Calculated properties

[HISS] HfZrO4 (Pc), C on O's site, on the O site with 2 Hf + 2 Zr neighbours at a mean 2.19 Å, net spin 1 μB at charge -1 and 0 μB at charge -2 (remark: one charge is never the lowest (negative U); such barriers missed their lab check, and real ones can be far lower): classical capture barrier from the configuration-coordinate curves (electron capture at charge -1) = 0.72 eV, Marcus capture barrier (electron capture at charge -1) = 0.70 eV
[r²SCAN+rVV10] H-covered diamond(111), neutral N atom on C's site, simulation cell of area 0.88 nm² (remark: this method missed its lab check; a carrier lies partly on the slab's underside; a state is metallic, and so sensitive to the k-mesh; includes a rearrangement of the surface; may include the trapping of the dopant's carrier): segregation energy from the eighth atomic layer to the second atomic layer (negative if favourable) = -0.22 eV, segregation energy from the eighth atomic layer to the third atomic layer (negative if favourable) = -0.59 eV
[harmonic transition-state theory on r²SCAN+rVV10//rev-vdW-DF2] reaction H2* → 2 H* on Ru/Si-terminated CsCl-type RuSi(110) precovered with 8.2 Cl per nm², A = 0.97 nm² (remark: the same calculation in rev-vdW-DF2 missed its lab check on clean surfaces' barriers; the layer has a lower arrangement that the search missed; the surface itself rearranges; the search may have missed a lower arrangement of the layer): log10 of the reaction probability per collision from the gas (300 °C, if the layer doesn't block it) = -6.6
[r²SCAN ΔSCF on r²SCAN+rVV10 geometries] HfO2 (amorphous, 6.7 surface F per nm²), surface F atom (bonded to 2 Hf; 1.6 Å below the adsorbate-free surface's top heavy atom) beside reacted F2 (split into 2 × F (on Hf)), coverage 0.84 × 10¹⁴ cm⁻² (remark: its lab check passed, but had no case like this; one small patch, and a learned potential made the glass; the surface is metastable, as it has a lower form; other products may be lower): core-level F 1s binding energy (from the vacuum level of the adsorbate-free surface, calibrated to one measured line) = 690.70 eV
[r2SCAN meta-GGA] amorphous GaZnO_x (Ga/Zn = 2/1), Ga atom (bonded to 4 O; 3.21 Å from the defect) at an O vacancy with one H 3.6 Å away (charge -1; as H on metal; the missing O was bonded to 2 Ga and 1 Zn; the metals nearest to the vacant site are Ga at 1.5 Å, Ga at 1.6 Å, Zn at 2.1 Å, Ga at 3.2 Å and Ga at 3.2 Å) (remark: such values missed their lab check; a learned potential made the glass; metals trap two of the electrons; includes a lasting rearrangement of the glass; the sign means little, as η is near 1): quadrupole coupling C_Q of ⁷¹Ga = -15.1 MHz, field-gradient asymmetry η = 0.99
[r²SCAN on HSE06 geometries] zircon-type HfSiO4, manganese incorporated on the hafnium sublattice, charge +1, spin 2, about Cs symmetry, nucleus: Hf with 8 O at 2.06 to 2.38 Å, 3.9 Å from the atom with the most spin (remark: hardly checked against measurements for such a metal; the ground state is unsure; the isotropic part lacks core polarization): isotropic ¹⁷⁷Hf hyperfine coupling a = -3.19 MHz, axial ¹⁷⁷Hf hyperfine coupling b (A∥ = a + 2b) = -0.06 MHz
[TASK] V_Ga-H complex near the interface of Si3N4 on polar Al0.25Ga0.75N faces, depth 3.2 Å in Al0.25Ga0.75N from interface 1 between metal-polar (0001) Al0.25Ga0.75N and Si3N4 (remark: one site in one model; one charge is only metastable; the defect moves or rebonds away from this site; includes a wider rearrangement of the stack; a broken-symmetry spin state; the same calculation in HSE06 missed its lab check): transition level above valence band of Al0.25Ga0.75N (+4/+1) = -0.09 eV, transition level above valence band of Al0.25Ga0.75N (+2/+1) = -0.60 eV
[PBEsol on HSE06 geometries] all-amorphous Al2O3-on-InGa3Zn2O8 stack, O vacancy with added 2 H (charge +2; 0.1 Å into the amorphous Al2O3 from the interface; nearest its centre are H at 0.6 Å, H at 1.4 Å and Al at 1.8 Å) in a stack (remark: atoms' shifts narrowly missed their lab check; one small model of the interface; includes a wider rearrangement of the stack): initial-state O 1s binding-energy shift caused by the defect (one atom 4.1 Å from the defect's centre) = 0.52 eV
[DD-PBE0 on HSE06 geometries] 4H-SiC, defect pair of chlorine incorporated on the carbon sublattice and phosphorus incorporated on the carbon sublattice, 4H polytype, charge -1, spin 1/2, on the hexagonal site of C and the quasi-cubic site of C, about C1 symmetry, nucleus: Si with 4 C at 1.88 to 1.89 Å, 2.68 Å from the atom with the most spin (remark: probably depends on the cell's size; rough, as it's sensitive to the k-mesh; the isotropic part lacks core polarization): isotropic ²⁹Si hyperfine coupling a = -38.8 MHz, axial ²⁹Si hyperfine coupling b (A∥ = a + 2b) = -1.79 MHz
[r2SCAN meta-GGA] hexagonal La2O3 (P-3m1), Al on La's site next to F on O's site, charge +1, at a 6-fold site of O, Cs symmetry, local vibrational mode: the highest of 4, mainly a stretch of O-Al (remark: its lab check passed, but had no case like this): isotope shift of the harmonic wavenumber (¹⁸O in place of ¹⁶O at an O 1.80 Å from the defect's Al) = -6.6 cm-1
[optB88-vdW//rev-vdW-DF2] reaction SiH3N(CH3)2* → SiH2N(CH3)2* + H* on Si-terminated PtSi(011) (axes b < a < c) precovered with 3.8 PF3 per nm², A = 1.58 nm² (remark: the same calculation in rev-vdW-DF2 missed its lab check on clean surfaces' barriers; counts from the reactant's rearranged layer; any barrier to entering the layer is left out): energy of the transition state relative to the gas-phase reactant = -0.53 eV
[rev-vdW-DF2] clean Mo(110) surface, band of the symmetric Mo-C stretch of CH3 bonded to three Mo (one mode per cell) at the reacting site after the step AlMe3 → AlMe2* + Me*, simulation cell of 1.1 nm² (remark: the product may have lower forms): mean length of the stretching bonds = 2.342 Å
[r²SCAN+rVV10] HfO2:Ce (Pca2₁, Ce on 6.25% of cation sites), on a (001) polar-phase template at +3% epitaxial strain, in its own energetically favored orientation, one Hf30Ce2O64 quasirandom configuration: mean Bader charge of Ce = 2.42 e, mean Bader charge of Hf = 2.73 e, mean Bader charge of O = -1.36 e
[B3LYP-D4/C-PCM] first transition state in the aqueous cleavage of the Si-O bond of Si-OH at a corner of the cube Si8O12, whose other corners bear H (a cluster model of SiO2) by H3PO4, 3 further explicit waters, etchant at 1 mol/L, associative path; at this point: Si-O forms: Si-O distance (bond to the leaving group) = 1.656 Å, magnitude of the imaginary frequency = 104 cm-1, Si-O distance (forming bond) = 2.199 Å, angle between the forming bond and the bond to the leaving group = 79 degrees
[r²SCAN+rVV10] polar orthorhombic Hf0.5Zr0.5O2 (space group 29) with cation-site La at 12.5% and compensating O vacancies on 3.12% of the O sublattice, on a (001) polar-phase template at -2% epitaxial strain, in its own energetically favored orientation, one Hf14Zr14La4O62 quasirandom configuration: effective coordination number of O = 3.2, mean bond length of O = 2.138 Å
[RPBE on rescaled r²SCAN geometries] HfN (Fm-3m, cubic), suspended (111)-oriented film, 1.69 nm in thickness,, 13 atomic planes, both outermost planes Hf, [10-1] transport at 300 K (remark: not checked against measurements; functionals differ widely on its moments; another spin state competes): ballistic conductance per width = 14.1 G₀/nm, ballistic conductance per cross-sectional area = 0.639 ×10¹⁵ S/m², ratio to the bulk's ballistic conductance per area = 0.565, ratio to the bulk's conductivity (at the same constant relaxation time) = 0.292, share of the ballistic conductance in the majority spin channel = 44 %